First-principles data

Formula  Space group  System  Theory  Result
MnP-type VS  -  +0.75% shear strain between [001] and [100]  GGA-PBEsol  minimum optical phonon frequency ω_min at the Γ point (imaginary modes negative) 131.3 cm⁻¹
RbK₂OCl  #127  -  mBJ  photon energy at which the absorption coefficient reaches 10 μm⁻¹ 6.078 eV; R(589 nm) 3.933 %; real part of the complex refractive index at 589 nm 1.495; extinction coefficient k at 589 nm 0.000; real part of the complex refractive index at 193 nm 1.653; extinction coefficient k at 193 nm 0.192